gaseous MoEtCl, name: chloro(ethyl)molybdenum / ωB97M-V without VV10//ωB97X-D3(BJ) (remark: not checked against measurements) / mean static electronic polarizability volume α′ 12.7 Å³
an isolated pair of neutral Y and Zr atoms, lowest electronic state found, classical scattering by the repulsive part of the potential, by centre-of-mass energy / scalar-relativistic Hartree-Fock (remark: not checked against measurements) / momentum-transfer cross section at 100 eV 5.01 Å² / momentum-transfer cross section at 300 eV 3.14 Å² / momentum-transfer cross section at 1000 eV 1.67 Å² / momentum-transfer cross section at 3000 eV 0.860 Å²